DFT results

When FeSc<sub>5</sub>Te<sub>4</sub> (space group No. 87) (at 0.5 GPa) is calculated with PET-OMat-S (machine-learned potential), the mean atomic volume is 24.4 Å3/atom.
We ran r2SCAN on Ga<sub>4</sub>MoTaV (space group No. 119) and found that its computed electronic band gap is 0.00 eV.
We ran SCAN+rVV10 on lanthanum antimonide (space group No. 216) and found that its energy per atom referenced to the Pm-3m structure is 311.1 meV/atom.
When Br<sub>6</sub>GaY (space group No. 225) is calculated with PBEsol, the lowest zone-center optical phonon frequency (negative if imaginary) is -43.98 cm-1.